Computed values

An O atom (bonded to 2 Ga and 1 Zn at 1.91 to 2.04 Å) in underdense amorphous InGaZnO4 of density 4.75 g/cm³ (defect-free, melt-quenched sample 5) was studied in HSE06 on r2SCAN geometries (remark: such values missed their lab check; a learned potential made the glass), where its ¹⁷O NMR quadrupolar coupling parameter C_Q equals 4.10 MHz.